We ran AM05 on ordered ZnSe₀.₁₂₅Te₀.₈₇₅ (P3m1) (biaxially strained by -3% in the (10-10) plane, cell otherwise fixed) and found that its calculated energy band gap is 0.72 eV.
We ran ωB97X on SrAl2Te4 (I422) (-0.75% biaxial strain in the (001) plane) and found that its calculated energy band gap is 6.33 eV.
We ran BLYP on ordered In₀.₇₅Al₀.₂₅P₀.₂₅As₀.₇₅ (R3m) (ε_[1-100] = -3%, uniaxial) (remark: doubtful: the gap is so narrow that the bands may be crossed or inverted) and found that its calculated energy band gap is 0.12 eV.
We ran HSE06 on ordered Hf₁.₅Ti₀.₅Rh (P4/mmm) and found that its calculated energy band gap is 0.00 eV.